Computed values

compound	symmetry	case	functional	mean Fermi velocity [×10⁵ m/s]
diplatinum silicide	I4/mmm	r2SCAN structure	HSE06	13.6